Simulation summary

According to transition-state theory on HSE06-D3(BJ)//r²SCAN+rVV10, the reaction [C2H3O2]* + Mo(NMe2)4 → NMe2* + [C2H3O2]Mo(NMe2)3 (Mo(NMe2)4 = tetrakis(dimethylamido)molybdenum) at a full inhibitor layer of acetic acid (bound by AcOH + OH* → C2H3O2* + H2O; 3.4 per nm²) on amorphous SiO2 with 4.1 OH per nm² (1.45 nm² cell, gas at 10 Pa) (remark: not checked against measurements; one patch of a glass that a learned potential made; the slab has a lower form; with estimated vibrations) has a lg(k_des/s⁻¹) for gaseous product desorption, T = 250 °C of 12.9.